PBEsol on r²SCAN geometries gives Au_Ru in a-Ru50Ta50 (average over sites) (remark: not checked against measurements; a learned potential made the glass; only 2 sites gave a value) a substitutional formation energy referenced to bulk Au and bulk Ru of 0.43 eV.
GGA-PBEsol predicts that an isolated Rh adatom at an Cu-alloyed B-type step edge on Rh(111) (Cu in alternate edge sites) (remark: the same calculation in r2SCAN+rVV10 missed its lab check on metal adatoms; the adatom is metastable, as it's lower once it enters or rearranges the surface; the added element's arrangement is assumed) has an E_ads at the step foot (vs. free atom, negative = bound) of -5.883 eV.